We ran DFT (PBEsol) on Al1 In1 O3 in R3m and found that its V/N is 10.9 A^3/atom.
When NbMoS4 in P-6m2 is calculated with DFT (PBEsol), the mean density of states in a window of roughly ±0.4 eV centred on E_F is 0.361 states/eV per atom.
When the (110) surface of VFeSb in F-43m (6.1 Å film) is calculated with DFT (PBEsol) (remark: doubtful), the ⟨d_NN⟩ is 2.388 angstrom, the extent of the slab's atomic coordinates along the surface normal is 4.429 angstrom and the shortest interatomic distance is 2.268 angstrom.
We ran revPBE+D3 on cubic zinc sulfide(110) (7.7 Å film) (remark: doubtful: it includes the strain energy of another functional's geometry) and found that its surface energy per unit area is 0.70 J m-2.